Simulation summary

At the PBEsol on r2SCAN geometries level, substitutional Mg on the W site in amorphous WSi$_2$ (site-averaged) (remark: not checked against measurements; a learned potential made the glass; only 2 sites gave a value; sites were chosen for an easy hop of the host's atom) shows an activation energy of the vacancy hop relative to that of W itself (difference in barriers minus vacancy binding) of -1.95 eV.